DFT results

crystal; space group; system; theory; remark; highest phonon wavenumber at q = 0 (without LO–TO splitting) [1/cm]
HfTiGe2; Cmmm; -; PET-MAD-S 1.6 (machine-learned potential); without LO-TO splitting; 266
ScLuO₃; R3m; +1.5% axial strain in the [0001] direction; PBEsol; without LO-TO splitting; 610
NiCoSi₄; P4/mmm; +1% equibiaxial strain in (001); PBEsol; without LO-TO splitting; 437
TiNiZn2; Fm-3m; -; MACE-MPA-0 (machine-learned potential); without LO-TO splitting; 247